Simulation summary

We ran r2SCAN on the (010) face of Ru7Nb3O20 [Cmm2, No. 35] (slab: large) and found that its meta-GGA (r2SCAN) adsorption energy for *H is -0.39 eV.
We ran r2SCAN on the (001) face of Ni4Ge3Si [P2_1/m, No. 11] (slab: large) and found that its meta-GGA (r2SCAN) adsorption energy for *H is -0.25 eV, its meta-GGA (r2SCAN) adsorption energy for *O is 0.19 eV and its r2SCAN adsorption energy of H relative to that of O is -0.45 eV.